DFT results

crystal	symmetry	theory	E_onset (direct absorption, α = 1/μm) [eV]	theoretical offset of the absorption onset above the band gap [eV]	E_onset (direct absorption, α = 10/μm) [eV]	absorption coefficient at 589 nm from direct transitions [per μm]	photovoltaic efficiency limit of a 0.5 μm film from direct optical transitions [%]
Na2Y(CO3)F3	Pbca, #61	r²SCAN shifted to the HSE06 gap	7.82	0.45	8.59	0.00	0.0
matlockite (PbClF)	P4/nmm	r²SCAN shifted to the HSE06 gap with spin–orbit coupling	4.65	0.47	4.78	0.00	0.0
C17H18N2O	P2_1, #4	r²SCAN+rVV10 shifted to the HSE06 gap	5.06	0.05	5.38	0.00	0.0
C14H14O3P2S	P-1	r²SCAN+rVV10 shifted to the HSE06 gap	4.39	0.05	5.23	0.00	0.0
Rb2CaV2O7	P2_1/c, #14	r²SCAN shifted to the HSE06 gap	5.26	0.11	5.40	0.00	0.0
K3(CO3)F	R-3c, #167	r²SCAN shifted to the HSE06 gap	7.29	1.41	8.49	0.00	0.0
Na2TlAcBr6	R3, #146	r²SCAN shifted to the HSE06 gap with spin–orbit coupling	4.61	0.01	4.74	0.00	0.0
C4H4N6O7	P-1, #2	r²SCAN+rVV10 shifted to the HSE06 gap	4.08	0.05	5.36	0.00	0.0